Simulation summary

Within r2SCAN molecular dynamics, one impact of a neutral 25 eV F atom on unsupported monolayer h-BN (incident along the normal, aimed at a point 0.1 Å from the highest B atom, on a line that passes 0.10 Å from B at the top and 1.38 Å from N at the top, slab at 0 K) (remark: not checked against measurements; a longer run might end differently; an atom too slow to escape was removed all the same; one trajectory, not a mean) is found to have a number of substrate bonds left broken of 0.00.